DFT results

## Cu₄Au₃ [Immm]
DFT (r2SCAN) results
bulk modulus B: 159 GPa

## Ti2Si [Pnma]
DFT (r2SCAN) results
bulk modulus B: 142 GPa

## Sc₃ZrN₄ [Cmmm]
DFT (r2SCAN) results
bulk modulus B: 226 GPa

## La₂CrC₂ [P4₂/mnm]
DFT (r2SCAN) results
bulk modulus B: 98 GPa

## V₆WRu [Amm2]
DFT (r2SCAN) results
bulk modulus B: 227 GPa

## CsVP₂O₇ [P2₁/c]
r²SCAN+U results
bulk modulus B: 63 GPa

## Sc₆Ni₅ [Immm]
DFT (r2SCAN) results
bulk modulus B: 99 GPa

## La₂MgCu₄Si₃ [P4̄m2]
DFT (r2SCAN) results
bulk modulus B: 97 GPa

## Nb₂IrS₆ [C2/m]
r²SCAN+rVV10 results
bulk modulus B: 46 GPa

## La₃Ru₂Zn₄ [C2/m]
DFT (r2SCAN) results
bulk modulus B: 65 GPa

## Ga₃Te₃I [Pnma]
r²SCAN+rVV10 results
bulk modulus B: 18 GPa

## pyridine iodine monochloride (C₅H₅NICl) [P1̄]
r²SCAN+rVV10 results
bulk modulus B: 11 GPa

## ordered Mg₀.₅Zn₁.₅Hf [P4/mmm]
DFT (r2SCAN) results
bulk modulus B: 92 GPa

## La₈Mg₂Zn [C2/m]
DFT (r2SCAN) results
bulk modulus B: 32 GPa

## Pt₃Zn₅ [Cmmm]
DFT (r2SCAN) results
bulk modulus B: 170 GPa

## La₉MgIn₂ [P4/mmm]
DFT (r2SCAN) results
bulk modulus B: 34 GPa